Ag8PbMg16ZnGa6S32 (P-42m), (201) surface by DFT-r2SCAN → surface energy γ 0.6 J m-2
Ca5MgHfO8 (Immm), (001)-oriented surface by DFT-r2SCAN → surface energy γ 0.9 J m-2